Simulation summary

compound	space group	functional	result
Sc4Cu3In	R-3m	r2SCAN	interband contribution to ε2 at 0.5 eV 32; interband contribution to ε2 at 0.75 eV 12; interband contribution to ε2 at 1 eV 8.3; interband contribution to ε2 at 1.25 eV 11; interband contribution to ε2 at 1.5 eV 11; interband contribution to ε2 at 2 eV 11
CuPt3Y4	Pmm2, #25	r2SCAN	interband contribution to ε2 at 0.5 eV 49; interband contribution to ε2 at 0.75 eV 43; interband contribution to ε2 at 1 eV 33; interband contribution to ε2 at 1.25 eV 27; interband contribution to ε2 at 1.5 eV 18; interband contribution to ε2 at 2 eV 9.6
AgAl3Zn2	Cmc21, #36	r2SCAN	interband contribution to ε2 at 3 eV 15; interband contribution to ε2 at 5 eV 2.8
Ag4Al2Mg3	C2/m, #12	r2SCAN	interband contribution to ε2 at 0.5 eV 90; interband contribution to ε2 at 0.75 eV 56; interband contribution to ε2 at 1 eV 41; interband contribution to ε2 at 1.25 eV 36; interband contribution to ε2 at 1.5 eV 27; interband contribution to ε2 at 2 eV 21
NbAuZn	I4mm	r2SCAN	interband contribution to ε2 at 3 eV 14; interband contribution to ε2 at 5 eV 13
In6IrSr2	P-3m1, #164	r2SCAN	interband contribution to ε2 at 0.5 eV 100; interband contribution to ε2 at 0.75 eV 64; interband contribution to ε2 at 1 eV 54; interband contribution to ε2 at 1.25 eV 42; interband contribution to ε2 at 1.5 eV 28; interband contribution to ε2 at 2 eV 17
AlMo2V3	P4/mmm, #123	r2SCAN	interband contribution to ε2 at 0.5 eV 54; interband contribution to ε2 at 0.75 eV 54; interband contribution to ε2 at 1 eV 62; interband contribution to ε2 at 1.25 eV 57; interband contribution to ε2 at 1.5 eV 50; interband contribution to ε2 at 2 eV 33
NiCo2Se6	C2/m	r2SCAN+rVV10	interband contribution to ε2 at 0.5 eV 22; interband contribution to ε2 at 0.75 eV 20; interband contribution to ε2 at 1 eV 20; interband contribution to ε2 at 1.25 eV 29; interband contribution to ε2 at 1.5 eV 22; interband contribution to ε2 at 2 eV 17
GaIrRhTi	F-43m, #216	r2SCAN	interband contribution to ε2 at 3 eV 19; interband contribution to ε2 at 5 eV 11
Ni9Ti2Zr	R3m, #160	r2SCAN	interband contribution to ε2 at 3 eV 20; interband contribution to ε2 at 5 eV 8.2
Al2C3Hf5	R-3m, #166	r2SCAN	interband contribution to ε2 at 0.5 eV 34; interband contribution to ε2 at 0.75 eV 27; interband contribution to ε2 at 1 eV 18; interband contribution to ε2 at 1.25 eV 19; interband contribution to ε2 at 1.5 eV 16; interband contribution to ε2 at 2 eV 16
GeIn2La5	Pbam, #55	r2SCAN	interband contribution to ε2 at 3 eV 12; interband contribution to ε2 at 5 eV 6.1